Calculated properties

Task: estimate the DLPNO-CCSD(T)/CBS//B3LYP-D4 plus ωB97M-V/SMD solvation result for the reaction of SiF$_{3}$-PH$_{2}$ (a cluster model of phosphorus-doped silicon) with water in aqueous solution that cleaves the Si-P bond (pure water, 3 explicit water molecules added, via the associative pathway) (remark: this method missed its lab check).
Answer: relative free energy of the product complex (PC) at 25 °C, with the sum of the isolated reactants set to zero -48.3 kJ/mol